NaMnPO5 [P-1] (sheared by +1.5% between the [001] and [010] axes) was studied in DFT-PBEsol (remark: doubtful), where its hole mass (harmonic mean over directions) equals 1.326 m_e.

Ti4TaCrB4 [P3m1] was studied in DFT (r2SCAN), where its density of states within about 0.2 eV of the Fermi level equals 0.634 states/eV per atom, its spin polarisation near the Fermi level equals 1.47 % and its largest spin moment on one atom equals 2.447 μB.

PbSiGe2 [Amm2] (fixed SnSiGe2 cell) was studied in hybrid DFT (HSE06), where its calculated band gap equals 0.0 eV.

Pt4Zn3Al [I4/mmm] was studied in SevenNet-0 (machine-learned potential), where its elastic constant C44 equals 34.86 GPa, its Poisson's ratio (Hill average) equals 0.427, its longitudinal speed of sound in a polycrystal equals 3.826 km/s, its transverse speed of sound in a polycrystal equals 1.366 km/s and its elastic Debye temperature equals 188.3 K.

SrAl2ZrO6 [P4/mmm] was studied in DFT-PBEsol, where its energy of formation equals -3.1 eV per atom.

Within DFT (r2SCAN), CuAsN2 [Fdd2] (atomic ordering with I-42d symmetry) (remark: doubtful: the gap is so narrow that the bands may be crossed or inverted) is found to have a calculated band gap of 0.1 eV.

Sr5Bi2OSe [P4/mmm] was studied in hybrid DFT (HSE06), where its calculated smallest direct gap equals 1.452 eV.

Within SevenNet-l3i5 (machine-learned potential), Ca2Au5Al2 [P4/mmm] is found to have a volume of 21 Å³ per atom.

Within r2SCAN+D3(BJ), PtZr2S3Se3 [R3] is found to have an onset of strong absorption (10 per μm) of 1.436 eV, a reflectance at 589 nm of 37.48 %, a refractive index at 589 nm of 3.680, an extinction coefficient at 589 nm of 1.282, a refractive index at 193 nm of 1.741 and an extinction coefficient at 193 nm of 1.608.

CsK5As2 [P3m1] was studied in DFT (r2SCAN), where its energy of formation equals -0.4 eV per atom.

Mg3Hg3Se5Te [C2/m] was studied in MACE-MPA-0 (machine-learned potential), where its energy of formation equals -0.6 eV per atom.

Co4NiCu3 [R-3m] ((10-10)-plane biaxial strain: +0.5%) was studied in DFT-PBEsol, where its lattice constant c equals 12.19 Å, its density equals 9.330 g/cm³, its mean distance to the nearest neighbour equals 2.471 Å, its shortest distance from Co to its first shell of neighbours equals 2.471 Å, its longest distance from Co to its first shell of neighbours equals 2.488 Å and its strain normal to the (10-10) plane equals -0.424 %.